First-principles data

Within r²SCAN, LaAu2InGe (P4/nmm) is found to have a principal component of the electric field gradient at the lanthanum site of 5.19 ×10²¹ V/m², a La-site field-gradient asymmetry parameter of 0.00, a La quadrupolar coupling magnitude of 25.9 MHz, a highest nuclear quadrupole resonance frequency of lanthanum of 5.54 MHz, a principal component of the electric field gradient at the indium site of -5.63 ×10²¹ V/m² and an In-site field-gradient asymmetry parameter of 0.00.
Ba1 H6 Ir1 Na1 (No. 216) was studied in r2SCAN+SOC, where its valence-band spin-orbit splitting Δ_SO equals 0.56 eV, its spin-splitting energy ΔE (VB) equals 0.00 meV, its conduction-band spin splitting equals 6 meV and its coefficient α of the linear-in-k spin splitting in the conduction band equals 0.18 eV Å.
Within r2SCAN+rVV10, Bi3 Cs3 In2 (No. 63) is found to have an ω_p of 0.27 eV, a root mean square (RMS) electron velocity on the Fermi surface of 2.48 ×10⁵ m/s, a plasma frequency along the direction where it is lowest of 0.16 eV and a maximum plasma frequency of 0.37 eV.
Within r2SCAN shifted to the HSE06 gap, half-Heusler ZrRhBi is found to have a direct absorption coefficient at 589 nm of 11 per μm and an ideal solar conversion efficiency of a 0.5 micron thick PV cell without phonon-assisted absorption of 20.6 %.
Within r²SCAN, Sc4Pt2Zn5 (P2/m) is found to have a n(Sc 3d) per atom summed over filled states of 2.0, an E_F-referenced center of mass of the occupied Sc 3d partial DOS of -2.07 eV, a n(Pt 5d) per atom summed over filled states of 9.0, an E_F-referenced center of mass of the occupied Pt 5d partial DOS of -3.93 eV, a n(Zn 3d) per atom summed over filled states of 10 and an E_F-referenced center of mass of the occupied Zn 3d partial DOS of -7.32 eV.
Cu1 La2 Pt3 Si4 (No. 115) was studied in r²SCAN, where its unscreened Drude ħω_p equals 4.71 eV, its smallest principal Drude plasma energy ħω_p equals 3.34 eV, its ħω of the lowest plasmon equals 15.69 eV, its opaque-surface solar absorptance α_sol equals 44 %, its light transmittance τ_v of a 10 nm layer equals 36 % and its width of the hyperbolic region equals 0.00 eV.
Within r²SCAN, Cu4 In1 Mn1 (No. 216) (remark: metallic, and in good metals electrons carry most of the heat) is found to have a B/G of 2.49, a longitudinal speed of sound of 4.75 km s⁻¹, a sound velocity v_T (shear mode) of 2.43 km s⁻¹, an average sound speed v_avg of 2.72 km s⁻¹, a T_D of 338 K and a κ_min of 0.93 W/mK.
Within r²SCAN, Y3Cu7Al2 (R-3m) is found to have a formation energy of -0.3 eV per atom.
Au2 La1 Si2 Y1 (No. 164) was studied in r²SCAN, where its n(La 5d) per atom summed over filled states equals 2.1, its E_F-referenced center of mass of the occupied La 5d partial DOS equals -2.66 eV, its n(La 4f) per atom summed over filled states equals 0.2, its E_F-referenced center of mass of the occupied La 4f partial DOS equals -1.94 eV, its n(Y 4d) per atom summed over filled states equals 2.0 and its E_F-referenced center of mass of the occupied Y 4d partial DOS equals -2.97 eV.
Within r2SCAN+U, Cu1 Mn1 O7 P2 (No. 5) is found to have a net magnetic moment μ of 0.0 μ_B/atom.
Within r2SCAN+rVV10, K2 Mg1 Po4 Sn1 (No. 121) is found to have an electron effective mass in the ab plane of 0.31 m_0 and a m_e* along c of 0.36 m_0.
MgTa2Ir3 (P4/mmm) was studied in r²SCAN, where its average volume of magnesium atoms by Bader partitioning equals 5.0 Å^3, its average volume of tantalum atoms by Bader partitioning equals 12.3 Å^3 and its average volume of iridium atoms by Bader partitioning equals 21.4 Å^3.
Within r²SCAN, Au1 Ca2 Zn7 (No. 115) is found to have a formation energy of -0.3 eV per atom.
As3 Ba2 Ta1 (No. 63) was studied in r2SCAN+rVV10, where its orbital-resolved DOS at E_F for Ba 5d (eV⁻¹ per Ba atom) equals 0.30, its orbital-resolved DOS at E_F for Ta 5d (eV⁻¹ per Ta atom) equals 0.68, its orbital-resolved DOS at E_F for As 4s (eV⁻¹ per As atom) equals 0.013 and its orbital-resolved DOS at E_F for As 4p (eV⁻¹ per As atom) equals 0.15.
Co1 Cu4 Ge2 S7 (No. 5) was studied in r²SCAN, where its elastic constant C11 equals 134 GPa, its elastic constant C12 equals 67.1 GPa, its elastic constant C13 equals 49.1 GPa, its elastic constant C22 equals 115 GPa, its elastic constant C23 equals 69.5 GPa and its elastic constant C33 equals 129 GPa.
Within r2SCAN+rVV10, Rb2ScPuSe4 (P2/m) is found to have a principal component of the electric field gradient at the scandium site of 0.87 ×10²¹ V/m², a Sc-site field-gradient asymmetry parameter of 0.53, a Sc quadrupolar coupling magnitude of 4.62 MHz and a highest nuclear quadrupole resonance frequency of scandium of 0.961 MHz.
Within r²SCAN, Ca1 Ge1 O6 Pt1 (No. 163) is found to have an average volume per atom of 12 Å³/atom.
Co2 O5 Sr2 (No. 1) was studied in r2SCAN+U shifted to the HSE06 gap, where its n(0) equals 2.31, its electronic dielectric constant equals 5.33, its refractive index at a wavelength of 589 nm equals 2.88, its optical birefringence (λ → ∞) equals 0.211, its birefringence value (Δn) at λ = 589 nm equals 0.746 and its energy at which direct absorption first reaches 1 per micrometre equals 2.11 eV.
Within r²SCAN, LiGdOS (P4/nmm) is found to have a formation energy of -2.7 eV per atom.
Rb2UZrO6 (Fm-3m) was studied in r2SCAN shifted to the HSE06 gap, where its energy at which direct absorption first reaches 10 per micrometre equals 4.39 eV, its direct absorption coefficient at 589 nm equals 0.00 per μm and its ideal solar conversion efficiency of a 0.5 micron thick PV cell without phonon-assisted absorption equals 0.1 %.
ZnRe2O8 (P-3m1) was studied in r2SCAN+rVV10 shifted to the HSE06 gap, where its n(0) equals 1.94, its electronic dielectric constant equals 3.76, its refractive index at a wavelength of 589 nm equals 1.98, its optical birefringence (λ → ∞) equals 0.009, its birefringence value (Δn) at λ = 589 nm equals 0.009 and its Abbe number (ν_d) equals 30.
Within r²SCAN, zinc arsenate (No. 15) is found to have a theoretical band gap of 3.1 eV.
P2 S6 Sr2 (No. 14) was studied in r2SCAN+SOC, where its spin-splitting energy ΔE (VB) equals 0.00 meV, its spin-splitting coefficient α_VB equals 0.00 eV Å, its conduction-band spin splitting equals 0.00 meV and its coefficient α of the linear-in-k spin splitting in the conduction band equals 0.00 eV Å.
Al3 Ca2 Zn5 (No. 72) was studied in r²SCAN, where its first-neighbor distance r(Zn–Al) equals 2.50 angstrom, its distance between nearest zinc atoms equals 2.54 angstrom and its first-neighbor distance r(Ca–Zn) equals 3.19 angstrom.
Within r²SCAN, Au1 Ba2 Ge2 Zn1 (No. 187) is found to have an ε_2^inter(0.5 eV) of 17, an ε_2^inter(0.75 eV) of 16, an ε_2^inter(1 eV) of 12, an ε_2^inter(1.25 eV) of 20, an ε_2^inter(1.5 eV) of 17 and an ε_2^inter(2 eV) of 14.
Co2 Sc3 Si2 (No. 57) was studied in r²SCAN, where its resistivity–mean free path product along the worst axis equals 44.5 ×10⁻¹⁶ Ω m² and its spin polarization of the current equals -2 %.
Au1 C2 Ge1 Nb4 (No. 187) was studied in r²SCAN, where its ε_2^inter(3 eV) equals 19 and its ε_2^inter(5 eV) equals 11.
Na2 O3 Zn2 (No. 14) was studied in r2SCAN shifted to the HSE06 gap, where its 589 nm index of refraction with vibration direction nearly normal to (001) equals 1.85, its refractive index for 589 nm light polarised parallel to the b-axis equals 1.89 and its RI at 589 nm (vibration direction 6° from a) equals 1.89.
Al1 Au2 Sr2 (No. 15) was studied in r²SCAN, where its 450 nm reflectance equals 62 %, its 550 nm reflectance equals 67 %, its 633 nm reflectance equals 67 % and its 650 nm reflectance equals 67 %.
Ca3BiP (R-3c) was studied in r2SCAN+SOC, where its spin-splitting energy ΔE (VB) equals 0.00 meV, its spin-splitting coefficient α_VB equals 0.00 eV Å, its conduction-band spin splitting equals 0.00 meV and its coefficient α of the linear-in-k spin splitting in the conduction band equals 0.00 eV Å.
Within HSE, CsPuH2F6 (C2/c) is found to have a theoretical band gap of 3.6 eV.
Within r2SCAN+rVV10, ZrCl3 (C2/m) is found to have an elastic constant C46 of -2.5 GPa.